Calculated properties

Calculations on InV2O5 (Cmcm) with r2SCAN+U yield a mean Bader basin volume (In) of 12.7 Å³, a mean Bader basin volume (V) of 7.7 Å³ and a mean Bader basin volume (O) of 13.7 Å³.
Calculations on SrAgGa6 (P4/mmm) with r2SCAN yield a mean Bader basin volume (Sr) of 19.6 Å³, a mean Bader basin volume (Ag) of 20.1 Å³ and a mean Bader basin volume (Ga) of 20.4 Å³.
Calculations on BaMgNiGa2 (P4/mmm) with r2SCAN yield a mean Bader basin volume (Ba) of 28.2 Å³, a mean Bader basin volume (Mg) of 9.7 Å³, a mean Bader basin volume (Ni) of 23.4 Å³ and a mean Bader basin volume (Ga) of 24.1 Å³.
Calculations on V7W6 (R-3m) with r2SCAN yield a mean Bader basin volume (V) of 11.0 Å³ and a mean Bader basin volume (W) of 18.6 Å³.